## BPN2 [Pmn2_1, orthorhombic]
DFT (r2SCAN) results
total magnetic moment per atom: 0.00 μB per atom

## Ca3Zn2O5 [R-3m, rhombohedral]
DFT (r2SCAN) results
total magnetic moment per atom: 0.00 μB per atom

## FeAl4 [Pmmn, orthorhombic], no spin
DFT (r2SCAN) results
E_f: -0.14 eV/atom

## Mo4Ir5Ge [P21/c]
DFT (r2SCAN) results
total magnetic moment per atom: 0.00 μB per atom